DFT results

crystal, space group, case, method, density of states within about 0.4 eV of the Fermi energy [states/eV per atom]
Hf2TiTaN, P4/mmm, "Zr substituting for Hf, 1 in 12", PBEsol, 0.754